Computed values

Crystal	System	Theory	Remark	ΔE of ligand uptake [eV]
β-ZrF4(100)	reaction Zr* + DME(g) → Zr(DME)* (DME = 1,2-dimethoxyethane) at a top Zr atom (originally bonded to 6 F), 1.54 nm² cell	rev-vdW-DF2//r²SCAN+rVV10	not checked against measurements	-1.44
fluorinated (-111)-oriented slab of monoclinic ZrO2 with 18.0 × 10¹⁴ fluorine atoms per cm²	reaction Zr(OH)2* + F* + H2O(g) → Zr(OH)3* + HF(g) at a top Zr atom (originally bonded to 6 F; already out on the surface, 6.4 Å from its lattice site), in a rebuilt form of the surface, 1.33 nm² cell	r²SCAN+rVV10	not checked against measurements; a state may be metastable; includes a rearrangement of the surface; the surface has many rebuilt forms, and lower ones may exist; the surface is metastable, as it has a lower form	0.32